First-principles data

DFT-LDA run on Hf3 Pb4 S12 Zr1 [Pm] finished: average volume per atom = 22 Å^3/atom
HSE03 run on rutile SnO2, neutral O vacancy, supercell of 24 atoms finished: calculated widest gap in the density of states around EF = 1.680 eV, calculated energy of the lowest unoccupied state relative to the highest occupied state = 1.680 eV [experiment: undoped SnO2 (rutile, P42/mnm): band gap = 3.5 eV]